DFT results

crystal, symmetry, case, theory, remark, result
CaMg2Sb2, P-3m1, hole transport, r²SCAN with spin–orbit coupling, "The undoped crystal's own electrons and holes change the coefficient by 10 μV/K or more up to 10¹⁸ per cm³ at 900 K, and the second set's often at heavier doping and lower temperature too. Those values hang on the gap, and on giving electrons and holes the same relaxation time. r2SCAN usually makes a gap too narrow. HSE06 gives these bands a gap of 1.14 eV", thermopower at 600 K for a doping level of 1e+18 cm⁻³ 483 uV/K; thermopower at 600 K for a doping level of 1e+19 cm⁻³ 292 uV/K; thermopower at 600 K for a doping level of 1e+20 cm⁻³ 140 uV/K; thermopower at 600 K for a doping level of 1e+21 cm⁻³ 49 uV/K
Lu2Si2O7, C2/m, electrons in the conduction band, HSE06 with spin–orbit coupling, -, thermopower at 600 K for a doping level of 1e+18 cm⁻³ -487 uV/K; thermopower at 600 K for a doping level of 1e+19 cm⁻³ -292 uV/K; thermopower at 600 K for a doping level of 1e+20 cm⁻³ -119 uV/K
CaTiSi2O7, C2, hole transport, r²SCAN with spin–orbit coupling, -, thermopower at 600 K for a doping level of 1e+18 cm⁻³ 763 uV/K; thermopower at 600 K for a doping level of 1e+19 cm⁻³ 565 uV/K; thermopower at 600 K for a doping level of 1e+20 cm⁻³ 368 uV/K; thermopower at 600 K for a doping level of 1e+21 cm⁻³ 183 uV/K
BaAu2S2, I4_1/amd, hole transport, HSE06 with spin–orbit coupling, -, thermopower at 600 K for a doping level of 1e+18 cm⁻³ 654 uV/K; thermopower at 600 K for a doping level of 1e+19 cm⁻³ 457 uV/K; thermopower at 600 K for a doping level of 1e+20 cm⁻³ 264 uV/K; thermopower at 600 K for a doping level of 1e+21 cm⁻³ 91 uV/K